DFT results

* HfO2 (space group Pca21), Y on Hf's site next to a vacancy of O, charge +2, spin 1/2, on the O site with 3 Hf at a mean 2.10 Å, about C1 symmetry, nucleus: Hf with 7 O at 2.01 to 2.25 Å, 3.09 Å from the atom with the most spin: HSE (remark: the electron may be partly the host's own; the isotropic part lacks core polarization) principal ¹⁷⁷Hf hyperfine value (smallest in size) -6.28 MHz, principal ¹⁷⁷Hf hyperfine value (middle in size) -6.50 MHz, principal ¹⁷⁷Hf hyperfine value (largest in size) -6.89 MHz